Computed values

## Ir₆Zr₂B (space group #225)
PBEsol results
D(E) averaged from about 0.2 eV below to about 0.2 eV above EF: 0.384 states/eV per atom

## rhombohedral AlBiO₃ (space group #161), copper-for-bismuth substitution, 1 in 8
vdW-DF-cx results
remark: doubtful: it includes the strain energy of another functional's geometry
substitution energy: 3.87 eV